First-principles data

r2SCAN gives rhombohedral ZnPdNiLa (space group R3m) a field gradient Vzz (La) of -10.0 ×10²¹ V/m², a field gradient's asymmetry (La) of 0.00, a quadrupole coupling size (La) of 49.9 MHz, a highest NQR line (La) of 10.7 MHz, a field gradient Vzz (Ni) of 3.49 ×10²¹ V/m² and a field gradient's asymmetry (Ni) of 0.00.
r2SCAN+rVV10 gives monoclinic Sb₂Te₂O₇ (space group C2/m) a field gradient Vzz (Sb) of -40.1 ×10²¹ V/m², a field gradient's asymmetry (Sb) of 0.34, a quadrupole coupling size (Sb) of 527 MHz, a highest NQR line (Sb) of 155 MHz, a field gradient Vzz (Te) of -50.0 ×10²¹ V/m² and a field gradient's asymmetry (Te) of 0.62.
r2SCAN+rVV10 gives monoclinic C₁₃H₉ClO₄ (space group P2₁) a field gradient Vzz (Cl) of 36.3 ×10²¹ V/m², a field gradient's asymmetry (Cl) of 0.12, a quadrupole coupling size (Cl) of 71.7 MHz and a highest NQR line (Cl) of 36.0 MHz.
r2SCAN gives HfPd6Al5 (space group Immm) a field gradient Vzz (Hf) of -3.96 ×10²¹ V/m², a field gradient's asymmetry (Hf) of 0.68, a quadrupole coupling size (Hf) of 323 MHz and a highest NQR line (Hf) of 65.8 MHz.